First-principles data

Formula	Case	Method	Remark	Initial-state O 1s binding-energy shift (relative to its element's mean in the defect-free film) [eV]	Initial-state O 1s binding-energy shift (relative to the same atom without the defect) [eV]
amorphous GaZnO_x (Ga/Zn = 5/1)	O atom (bonded to 2 Ga and 1 Zn; 2.45 Å from the defect) at an O vacancy holding one H (charge +1; as H on metal; the missing O was bonded to 2 Ga and 1 Zn; nearest metals Ga at 1.7 Å, Zn at 2.0 Å, Ga at 2.5 Å, Ga at 2.8 Å and Ga at 3.2 Å)	DFT (r2SCAN)	not checked against measurements; a learned potential made the glass; without the cell's charged background, about 0.2 eV higher per unit of positive charge; with the core hole its sign may differ	0.08	0.37
amorphous InZnO_x (In/Zn = 1/1)	O atom (bonded to 3 In and 1 Zn; 3.33 Å from the defect) at interstitial H (charge -1; as a hydroxyl; nearest metals In at 2.5 Å, In at 2.7 Å, In at 2.8 Å, In at 2.8 Å and In at 3.1 Å)	DFT (r2SCAN)	not checked against measurements; a learned potential made the glass; it may ionize in a larger cell; metals trap two of the electrons, and in HSE06 such forms are almost never as stable as charge +1; without the cell's charged background, about 0.2 eV higher per unit of positive charge; with the core hole its sign may differ	0.20	0.05
non-crystalline In–Ga–Zn oxide with [In]:[Ga]:[Zn] = 2:3:1	O atom (bonded to 3 Ga; 2.67 Å from the defect) at an O vacancy holding one H (charge +1; as H on metal; the missing O was bonded to 1 In and 2 Ga; nearest metals Ga at 1.8 Å, In at 1.9 Å, Ga at 2.8 Å, Ga at 3.3 Å and Ga at 3.4 Å)	DFT (r2SCAN)	not checked against measurements; a learned potential made the glass; without the cell's charged background, about 0.2 eV higher per unit of positive charge; with the core hole its sign may differ	0.49	0.03
amorphous GaZnO_x (Ga/Zn = 2/1)	O atom (bonded to 2 Ga and 1 Zn; 2.72 Å from the defect) at interstitial H (charge -1; as a hydroxyl; nearest metals Ga at 2.4 Å, Zn at 2.5 Å, Zn at 2.6 Å, Zn at 2.6 Å and Ga at 2.7 Å)	DFT (r2SCAN)	not checked against measurements; a learned potential made the glass; metals trap two of the electrons; includes a lasting rearrangement of the glass; without the cell's charged background, about 0.2 eV higher per unit of positive charge; with the core hole its sign may differ	-0.17	-0.43